Compound & Space group & System & Theory & Result \\
\hline
CrKSeTe & R3m & (11-20) slab, film thickness 5.9 Å & SevenNet-0 (machine-learned potential) & surface energy 0.3 J/m2 \\
BiSc$_3$Se$_4$S$_2$ & P2$_1$/m & - & HSE06 & computed band gap 2.0 eV \\
Ni$_3$Mo & P6$_3$/mmc & V$_{\mathrm{Mo}}$[0], 24-atom host supercell & vdW-DF-C09 & density of states within about 0.4 eV of the Fermi level 0.871 states/eV per atom \\
Cr$_4$W & I4/m & - & MACE-MPA-0 (machine-learned potential) & formation energy 0.1 eV/atom \\
Zn$_2$Ca$_2$As$_3$ & P-1 & V$_{\mathrm{Ca}}$[0] (6-fold site), 28-atom host supercell & PBEsol & computed widest gap near the Fermi level 0.287 eV; computed gap between filled and empty levels 0.000 eV \\
Hg$_3$STe$_2$ & Cmc2$_1$ & - & r2SCAN+D3(BJ) & volume 31 Å³/atom \\
Sr2Nb2O7 & C2/m & - & SevenNet-0 (machine-learned potential) & lowest optical phonon at the zone centre (negative if imaginary) 85.01 cm⁻¹ \\
Au4In3Sb & Pmm2 & - & PBEsol & density of states within about 0.4 eV of the Fermi level 0.336 states/eV per atom \\